Calculated properties

Calculations on an O vacancy near the interface of GeO2 on Ge(001) (2.1 Å into the amorphous GeO2 from interface 1, total charge 0, reaction: Ge-Ge + H2O → Ge-OH + H-Ge) with HSE06 (remark: one path at one site in one model; r2SCAN's zero-point terms may not suit the hybrids; not checked against measurements) yield a relative energy of the transition state (zero: separated neutral site and H2O gas molecule) of 1.91 eV.

Calculations on an O vacancy near the interface of SiO2 on the polar faces of 4H-SiC (0.4 Å into the amorphous SiO2 from interface 2, the C face, (000-1), of 4H-SiC against SiO2, total charge 0, reaction: Si-C + H2O → Si-OH + H-C) with r2SCAN (remark: one path at one site in one model; the top is that of the reactants' approach, before the bond breaks; not checked against measurements) yield a relative energy of the transition state (zero: separated neutral site and H2O gas molecule) of 1.19 eV.

With r2SCAN, we obtain for a regular Si-O bond near the interface of HfSiO4 on Si(001) (0.1 Å into the Si from interface 1, the upper (001) face of Si against HfSiO4, total charge 0, reaction: among the atoms of Si-O + H2O, a step that breaks O-H and forms Si-O and O-H) (remark: one path at one site in one model; a more direct path may be much lower; not checked against measurements) a relative energy of the transition state (zero: separated neutral site and H2O gas molecule) of 1.45 eV.

With r²SCAN+rVV10, we obtain for an intact Si-O bond near the interface of HfO2/SiO2 on Si-strained Si0.75Ge0.25(001) (1.7 Å into the amorphous SiO2 from interface 1, the upper (001) face of Si0.75Ge0.25 against SiO2, total charge 0, reaction: among the atoms of Si-O + H2O, a step that breaks Hf-O and O-H and forms O-H and Si-O) (remark: one path at one site in one model; a more direct path may be much lower; an end point may not be fully relaxed; not checked against measurements) a relative energy of the transition state (zero: separated neutral site and H2O gas molecule) of 1.15 eV.